PET-MAD-S 1.6 (machine-learned potential) gives Pb₂Hf₂C in R3̄m a lowest optical phonon frequency at Γ (imaginary shown as negative) of 17.18 cm⁻¹.
MACE-MPA-0 (machine-learned potential) gives SnPt₂Si₂ in P6₃/mmc a lowest optical phonon frequency at Γ (imaginary shown as negative) of 44.32 cm⁻¹.